Task: estimate the PET-MAD-S 1.6 (machine-learned potential) result for MgBa2Se3 (Immm).
Answer: ΔEf -1.98 eV/atom

Q: What does r2SCAN give for GaSc4N5 (R-3m)?
A: The ΔEf is -1.78 eV/atom.

Task: estimate the LDA result for BaLi2Na2P2 (R-3m).
Answer: ΔEf -0.72 eV/atom

Q: What does PBEsol+D3(BJ) give for chalcopyrite GaCuSe2 (I-42d)?
A: The ΔEf is -0.35 eV/atom.
Experiment gives it a formation enthalpy of -316.6 kJ/mol.

Q: What does LDA give for Zn2Ge3O8 (C2/m) (remark: doubtful: it includes the strain energy of another functional's geometry)?
A: The ΔEf is -1.92 eV/atom.

Task: estimate the PBEsol result for Pt8Ti (I4/mmm).
Answer: ΔEf -0.47 eV/atom

Q: What does r2SCAN give for Mo3Ag2Cu3 (Amm2) (remark: doubtful: it includes the strain energy of another functional's geometry)?
A: The ΔEf is 0.46 eV/atom.

Task: estimate the PBEsol result for NaLuTe2 (R-3m).
Answer: ΔEf -1.24 eV/atom